Computed values

Compound; Symmetry; System; Theory; Remark; Result
amorphous In-Ga-Zn oxide (In:Ga:Zn = 1:3:2); -; "O atom (bonded to 2 Ga and 1 Zn; to 3 Ga and 1 Zn without the defect; 2.90 Å from the defect) at interstitial H (charge -1; as a hydroxyl; nearest metals Zn at 2.2 Å, Ga at 2.5 Å, Ga at 2.7 Å, In at 2.8 Å and Ga at 3.0 Å)"; HSE06 on r2SCAN geometries; "such values missed their lab check; a learned potential made the glass; it may ionize in a larger cell; metals trap two of the electrons, and in HSE06 such forms are almost never as stable as charge +1; includes a lasting rearrangement of the glass; the sign means little, as η is near 1"; electric quadrupole coupling constant C_Q of the O-17 nucleus 4.20 MHz
free pair of neutral palladium and iodine atoms; -; lowest electronic state found, head-on collision, by centre-of-mass energy; scalar-relativistic Hartree-Fock; not checked against measurements; "apsis of the collision at 1 eV 2.060 angstrom; apsis of the collision at 3 eV 1.957 angstrom; apsis of the collision at 10 eV 1.743 angstrom; apsis of the collision at 30 eV 1.505 angstrom; apsis of the collision at 100 eV 1.232 angstrom; apsis of the collision at 300 eV 0.986 angstrom"
Cu; Fm-3m; Al-F pair (Al on Cu's site and F on Cu's site), 108-site supercell, 4.05 Å apart, on lattice sites 3.57 Å apart, sharing no host neighbours; RPBE on rescaled r2SCAN geometries; the same calculation in r2SCAN missed its lab check on indium's pairs in Cu and Ag; binding energy E_b (positive values indicate an attractive interaction) 0.043 eV
[Pb(C₃H₄N₂)(H₂O)₅]²⁺(aq); -; "pentagonal pyramidal, singlet, ligand bound by 1 ring N, protonated at ring N; ligand, in any protonation state: pyrazole"; ωB97M-V/SMD//B3LYP-D4 with 12 explicit outer waters; -; sum of IAO charges on the outer-shell water molecules 0.41 e
(CF₃)₂CFCO⁺ + C₂F₅ dissociation channel of isolated C₆F₁₂O⁺; -; parent molecule: perfluoro(2-methyl-3-pentanone); ωB97M-V//ωB97X-D3(BJ); not checked against measurements; energy of dissociation at 0 K 0.71 eV
a-SiO₂ (4.1 OH/nm²); -; "reaction O-H* + MoO2Cl2 → O-MoO2Cl* + HCl at a full inhibitor layer of benzotriazole (bound by benzotriazole + OH* → C6H4N3* + H2O; 2.1 per nm²), less one molecule per cell,, 1.45 nm² cell"; HSE06-D3(BJ)//r2SCAN+rVV10; "not checked against measurements; one patch of a glass that a learned potential made; the reference layer relaxed to a lower form; the slab has a lower form"; "TS energy relative to separated reactants 0.20 eV; E_TS − E_IS, with the adsorbed state as initial state (IS) 1.03 eV; final-state energy with products adsorbed, relative to reactants at infinite separation -0.18 eV; ΔE_r for non-interacting reactants going to non-interacting products 0.14 eV"
oxygen interstitial defect in amorphous In-Ga-Zn oxide of metal composition In:Ga:Zn = 4:2:3; -; at a site where it rests at charge 0 as a peroxide ion, with O bonded to In at 2.11 Å, In at 2.29 Å, and O bonded to In at 2.17 Å, In at 2.21 Å; DD-PBE0; "a learned potential made the glass; not checked against measurements, and a related check on crystals missed; a single hole may be bound too weakly; one site in one model"; "transition level ε(0/−1) measured down from the CBM 0.67 eV; transition level ε(−1/−2) measured down from the CBM 1.18 eV; acceptor ionization energy (0/−1) 2.39 eV; transition level ε(−1/−2) measured from the VBM 1.89 eV"
Ga-site-doped GaAs (F-43m) with 8.1×10²⁰ Cd atoms per cm³ (3.7% of that sublattice); -; periodic array of neutral dopants, at the undoped r2SCAN lattice, no spin-orbit coupling; HSE06 on r2SCAN geometries; not checked against measurements; "dopant-induced energy shift of the lowest-lying state split from the valence-band edge -0.540 eV; spectral weight of the lowest sublevel of the split valence band edge 10 %; shift caused by doping in the second lowest of the levels split from the top of the valence band 0.180 eV; second-lowest-sublevel spectral weight of the split valence band edge E_v 88 %"